Simulation summary

With r2SCAN, we obtain for the (212) IrRu2W surface (space group P4/mmm, tetragonal) a surface energy γ of 3.10 J/m².

With r2SCAN+rVV10, we obtain for the (110) Zn3AsTe2 surface (space group Cmc2_1, orthorhombic) a surface energy γ of 0.51 J/m².

Calculations on the (110) ZrGe7O16 surface (space group Immm, orthorhombic) with r2SCAN yield a surface energy γ of 1.03 J/m².

Calculations on the (111) surface of Cd2Sn2Sb3As (space group C2) with r2SCAN+rVV10 yield a surface energy γ of 0.54 J/m².

With r2SCAN+rVV10, we obtain for the (101) surface of chalcopyrite AgGaS2 (space group I-42d) a surface energy γ of 0.61 J/m².

With r2SCAN, we obtain for the (010) surface of La4V3O12(PO4) (space group P1) a surface energy γ of 0.63 J/m².

With r2SCAN, we obtain for the (110) MgGe2O5 surface (space group Cmcm, orthorhombic) a surface energy γ of 0.84 J/m².

Calculations on the (111) surface of Sc2B3C (space group Fmmm) with r2SCAN yield a surface energy γ of 2.16 J/m².

With r2SCAN, we obtain for the (11-21) MoLa6Sb2 surface (space group P-62m, hexagonal) a surface energy γ of 0.72 J/m².

Calculations on the (10-11) surface of SrSn2Bi (space group R-3m) with r2SCAN yield a surface energy γ of 0.44 J/m².

Calculations on the (105) Rh2ThGe2 surface (space group I4/mmm, tetragonal) with r2SCAN yield a surface energy γ of 1.23 J/m².

With r2SCAN, we obtain for the (211) SrLi8 surface (space group I4/mmm, tetragonal) a surface energy γ of 0.42 J/m².